[DFT-r2SCAN] hcp Ru (11-22)[1-100] symmetric tilt grain boundary containing Mo, solute coverage of one atom per 0.95 nm² (remark: not checked against measurements; the host has moments that may be an artifact): FS segregation energy with the solute in its most stable site on either fracture surface, substitutional site in bulk Ru as zero (negative = bound) = -0.28 eV